* orthorhombic Ge₁₁Si₃Se₂₀S₈ in P222: HSEsol, of the electrons alone, at long wavelengths refr. index 1.907, optical birefringence 0.526